Computed values

O2(ads) on O-precovered Ru(0001) with an O areal density of 9.8 × 10^14 cm⁻² (surface cell area 1.02 nm²) was studied in rev-vdW-DF2, where its shortest O–Ru bond length between adsorbate and surface equals 1.98 Å and its d_O–O of the adsorbed species equals 1.44 Å.
beta-ZrSi (r2SCAN-optimized geometry with lattice parameters c < a < b) was studied in r2SCAN + spin-orbit coupling + Boltzmann transport with a constant mean free path (remark: the same calculation in r2SCAN missed its lab check; a component's sign depends on the scattering that is assumed), where its low-field ordinary Hall constant at 295 K for a field applied along the a direction (positive if hole-like) equals -12.4 ×10⁻¹⁰ m³/C, its ordinary Hall coefficient for B ∥ b and ωcτ ≪ 1 at 295 K (RH < 0 for electrons) equals -0.187 ×10⁻¹⁰ m³/C, its ordinary part of the weak-field Hall coefficient at 295 K for H//c (RH < 0 if electron-like) equals -18.3 ×10⁻¹⁰ m³/C and its direction-averaged initial slope dρ_H/dB of the ordinary Hall resistivity at 295 K (negative if electron-like) equals -10.3 ×10⁻¹⁰ m³/C.
Within PBEsol (partly with r2SCAN force constants) + T-matrix and Boltzmann transport, a Be dopant on a B site (Be_{B}) in c-BN (charge state -1, free-carrier scattering neglected, defect concentration 1 × 10²⁰ cm⁻³) (remark: the same calculation in r2SCAN missed its lab check on dopants that give free carriers; the defect's scattering is probably a little low) is found to have a lattice thermal conductivity at 300 K with a boundary scattering length of 20 nm of 66.2 W/(m·K), a lattice thermal conductivity at 300 K with a boundary scattering length of 100 nm of 200 W/(m·K) and a lattice thermal conductivity at 300 K with a boundary scattering length of 1000 nm of 477 W/(m·K).
Within r2SCAN ΔSCF on HSE06 geometries, an O atom (bonded to 2 Si at 1.61 Å with an angle of 149°; 3.2 Å from the defect's centre; 0.8 Å into the amorphous SiO2 from the interface) at a Si dangling bond (backed by two Si and one Ge, a model of the Pb1 centre) (charge 0; spin moment 1 μB; 1.0 Å into the Si0.75Ge0.25 from the interface) in a stack of SiO2 on Si0.75Ge0.25(001) strained to Si (remark: atoms' shifts narrowly missed their lab check; one small model of the interface; the alloy is an ordered stand-in; the mean of any spin-split line) is found to have a defect-induced shift in the O 1s binding energy of the same atom of -0.06 eV.
Within HSEsol, a silicon–germanium divacancy (Vac_{Si}–Vac_{Ge}) in zinc blende Si0.5Ge0.5 (ordered phase of the alloy, minimum-energy defect configuration at each q) (remark: the spin is unsure; not checked against measurements) is found to have a min eig(Pij), elastic dipole tensor, q = -3, EF − E_VBM = 0 (positive for expansion) of -29.3 eV, an intermediate principal component of the defect elastic dipole in charge state -3, Fermi energy at the valence-band maximum, positive for a defect that expands the host of -17.9 eV and a highest elastic dipole principal value for the defect with charge -3, Fermi level at the top of the valence band (expansion positive) of -14.9 eV.
Within harmonic transition-state theory on r2SCAN+rVV10//rev-vdW-DF2, the reaction CH3C(CH2)N* + O* → CH3C(CH)N* + OH* on Mo(111) (remark: the same calculation in rev-vdW-DF2 missed its lab check on barriers) is found to have a log10 k_fwd (s⁻¹ per site, unit coverages) at 200 °C of 4.1, a log10 k_fwd (s⁻¹ per site, unit coverages) at 300 °C of 5.6, a log10 k_fwd (s⁻¹ per site, unit coverages) at 400 °C of 6.7 and a lg(k_rev/s⁻¹) at 300 °C, site-normalised, unit coverages of 4.7.
Within r2SCAN, wurtzite AlN with Mg on 25% of the cation sites and Ta on 12.5% of the cation sites ((0001) film at +1% biaxial strain, one quasi-random Al30Mg12Ta6N48 cell) (remark: not checked against measurements) is found to have a lattice parameter a of 3.254 Å and a cell length c of 5.014 Å.
the reaction of [NbO(OH)3(H2O)2] with C6H6O2 in water to give [NbO(C6H5O2)(OH)2(H2O)] and 2 H2O (ligand, in any protonation state: catecholate) was studied in PBE0-D3(BJ)/SMD//B3LYP-D4 with 12 explicit outer waters (remark: not checked against measurements, and ωB97M-V/SMD's mean absolute error on binding constants is 1.8 log units), where its log Keq at 25 °C equals 6.4.
Within transition-state theory on ωB97M-V//PBE0-D3(BJ) with Lindemann falloff, the gas-phase reaction Al(acac)I2 → Al(CH3)I2 + CH3C(O)CHCO (acac: acetylacetonate) (remark: this method missed its lab check on main-group rates; the saddle lies below the separated products; a bond opens before this saddle, over an unknown barrier) is found to have a log₁₀ kub (s⁻¹), upper bound at T = 300 °C and p(N2) = 100 Pa of -12.4.
Within HSE06, a vanadium dopant on a Hf site in baddeleyite-type HfO2 (energetically preferred configuration in each charge state) (remark: not checked against measurements) is found to have a relaxation volume in charge state 0 of -5.7 Å^3.
Within DLPNO-CCSD(T)/CBS//B3LYP-D4 plus ωB97M-V/SMD solvation, the aqueous cleavage of the Si-O bond of Si(OH)3-OSi(OH)3 (a cluster model of SiO2) by water (3 further explicit waters, in pure water, associative path) (remark: this method missed its lab check) is found to have a Gibbs free energy of activation ΔG‡ at 25 °C for the greatest climb from the reactants or any previously reached minimum of 92.7 kJ mol⁻¹ and a log10 of the reaction rate per bond in 1/s from the Eyring equation for pure water at 25 °C of -3.5.
Within ωB97M-V//r2SCAN+rVV10, the reaction Li* + F* + HI(g) → Li vacancy + LiI(g) + HF(g) at a top Li atom (originally bonded to 5 F) on (100) LiF surface (1.18 nm² surface cell) (remark: r2SCAN+rVV10 missed its lab check on which materials etch) is found to have an energy change of the overall reaction per etched atom of 3.56 eV.
Within scalar-relativistic r2SCAN, an isolated pair of neutral Mg and Cr atoms (lowest electronic state found, classical scattering by the repulsive part of the potential, Mg striking Cr at rest, by laboratory energy) (remark: not checked against measurements) is found to have a Sn at 147 eV of 192 eV Å², a Sn at 440 eV of 314 eV Å², a Sn at 1467 eV of 469 eV Å² and a Sn at 4402 eV of 638 eV Å².
Within r2SCAN+rVV10, a slab model of the tetragonal Hf0.5Zr0.5O2 (101) surface (P42/nmc, free-standing, 3 cation layers) (orientation referred to a 3.6 Å × 3.6 Å × 5.2 Å cell, cation planes alternately Hf and Zr, 4 surface O per 45 Å² on each face replaced with 2 F apiece) (remark: not checked against measurements; the film left that phase as it relaxed, and what it became depends on the search; the phase may yet survive in DFT; the k-mesh can miss a band edge) is found to have an IP (surface with the higher vacuum level) of 9.43 eV, an ionization energy (IE) on the side with the lower vacuum energy of 8.53 eV, an electron affinity of the surface with the higher vacuum level of 4.87 eV, an electron affinity (EA) on the lower-vacuum-level side of 3.97 eV and a calculated band gap Eg (counting any surface states) of 4.56 eV.
the tetragonal P42/nmc phase of Hf0.5Zr0.5O2 with La (12.5% of cation sites) and Ce (6.25% of cation sites), charge-balanced by vacancies on 3.12% of the O sublattice (zero pressure, one Hf13Zr13La4Ce2O62 SQS) was studied in LDA (remark: not checked against measurements; the tetragonal cell is distorted, and is tetragonal only on average), where its min(apc, bpc, cpc) equals 5.126 Å, its pseudocubic lattice parameter bpc, with apc ≤ bpc ≤ cpc equals 5.131 Å and its maximum pseudocubic lattice parameter equals 5.140 Å.
the reaction Ni(CH2CHCH2)(Cp)* → Ni(CH2CHCH2)* + (Cp)* on Ni(111) was studied in r2SCAN+rVV10//rev-vdW-DF2 (remark: the same calculation in rev-vdW-DF2 missed its lab check; the saddle is mainly another motion than the bond's breaking), where its activation barrier relative to the adsorbed reactant equals 0.52 eV and its saddle-point energy with respect to the gaseous reactant equals -0.66 eV.